Computed values

1. Ir(C2H4)2(acac) adsorbed on the (211) facet of iridium precovered with 5.5 H per square nanometre, 1.82 nm² cell, acac: acetylacetonate: rev-vdW-DF2 shortest bond from adsorbate Ir to surface Ir 2.72 Å, shortest bond from adsorbate C to surface Ir 2.20 Å, shortest bond from adsorbate O to surface Ir 2.05 Å, longest Ir-C bond length within the adsorbate 2.17 Å, longest C-C bond length within the adsorbate 1.50 Å, longest Ir-O bond length within the adsorbate 2.15 Å